r2SCAN meta-GGA run on Cu2HgSiS4 (I-42m) finished: Cu RMS displacement per axis at 298 K = 0.128 Å, Hg RMS displacement per axis at 298 K = 0.139 Å, Si RMS displacement per axis at 298 K = 0.085 Å, S RMS displacement per axis at 298 K = 0.096 Å
r2SCAN meta-GGA run on CaAlAsO (P63mc) finished: Ca RMS displacement per axis at 298 K = 0.092 Å, Al RMS displacement per axis at 298 K = 0.083 Å, As RMS displacement per axis at 298 K = 0.082 Å, O RMS displacement per axis at 298 K = 0.092 Å